Formula  Symmetry  Case  Method  Mean Bader charge per atom for 4 As atoms lying 2.5 Å from the defect center [e]  Mean Bader charge per atom for 6 Ga atoms lying 2.9 Å from the defect center [e]  Mean Bader charge per atom for 5 As atoms lying 4.7 Å from the defect center [e]
zinc-blende GaAs  F-43m  interstitial Li, charge +1  r2SCAN  -0.81  0.63  -0.66